crystal	case	theory	remark	result
W(110) (clean surface)	bis(ethylcyclopentadienyl)ruthenium adsorbed on a full inhibitor layer of butanethiol (bound by BuSH → C4H9* + S* + ½ H2; 2.7 per nm²), less one molecule per cell,, lateral cell area 1.48 nm², under 10 Pa of gas	transition-state theory on r2SCAN+rVV10	not checked against measurements; with estimated vibrations	lg θeq for molecular adsorption at 250 °C, with no reactions considered 0.0
Ru(0001) (clean surface)	acetylacetone (enol) adsorbed, lateral cell area 1.01 nm², under 10 Pa of gas	transition-state theory on rev-vdW-DF2//r2SCAN+rVV10	this method missed its lab check on desorption	lg θeq for molecular adsorption at 250 °C, with no reactions considered -0.1
amorphous SiO2 with 4.1 F per nm²	HfCl4 adsorbed, 1.45 nm² cell, gas at 10 Pa	transition-state theory on HSE06-D3(BJ)//r2SCAN+rVV10	not checked against measurements; one patch of a glass that a learned potential made; the slab has a lower form	lg θeq for molecular adsorption at 250 °C, with no reactions considered -6.2
clean TiN (100) facet	bis(cyclopentadienyl)ruthenium adsorbed on a full inhibitor layer of acetic acid (bound by AcOH → C2H3O2* + ½ H2; 5.6 per nm²), lateral cell area 1.78 nm², under 10 Pa of gas	transition-state theory on optB88-vdW//r2SCAN+rVV10	not checked against measurements; with estimated vibrations	lg θeq for molecular adsorption at 250 °C, with no reactions considered -7.2
amorphous Si3N4 with 4.3 NH2 and 4.3 NH per nm²	tricarbonyl(trimethylenemethane)ruthenium adsorbed on a full inhibitor layer of benzoic acid (bound by PhCOOH + NH2* → C7H5O2* + NH3; 4.3 per nm²), 1.16 nm² cell, gas at 10 Pa	transition-state theory on HSE06-D3(BJ)//r2SCAN+rVV10	not checked against measurements; one patch of a glass that a learned potential made; the slab has a lower form; with estimated vibrations	lg θeq for molecular adsorption at 250 °C, with no reactions considered -9.3
a-Al₂O₃ (7.2 OH/nm²)	MoO2Br2 adsorbed on a full inhibitor layer of acetic acid (bound by AcOH + OH* → C2H3O2* + H2O; 5.4 per nm²), lateral cell area 1.11 nm², under 10 Pa of gas	transition-state theory on ωB97M-V//r2SCAN+rVV10	not checked against measurements; one patch of a glass that a learned potential made; the reference layer relaxed to a lower form; the slab has a lower form; with estimated vibrations	lg θeq for molecular adsorption at 400 °C, with no reactions considered -5.7
hydroxylated monoclinic ZrO2(-111), with 4.5 bridging OH per nm²	MoO2Cl2 adsorbed on a full inhibitor layer of bis(dimethylamino)dimethylsilane (bound by SiMe2(NMe2)2 + H* → SiC4H12N* + C2H7N; 2.3 per nm²), less one molecule per cell,, 1.33 nm² cell, gas at 10 Pa	transition-state theory on rev-vdW-DF2//r2SCAN+rVV10	not checked against measurements; with estimated vibrations	lg θeq for molecular adsorption at 400 °C, with no reactions considered 0.0
a-TiO₂ (4.1 OH/nm²)	tetrakis(dimethylamido)titanium adsorbed on a full inhibitor layer of (dimethylamino)trimethylsilane (bound by SiMe3(NMe2) + H* → SiC3H9* + C2H7N; 3.4 per nm²), lateral cell area 1.46 nm², under 10 Pa of gas	transition-state theory on r2SCAN+rVV10	not checked against measurements; one patch of a glass that a learned potential made; with estimated vibrations	lg θeq for molecular adsorption at 250 °C, with no reactions considered -9.7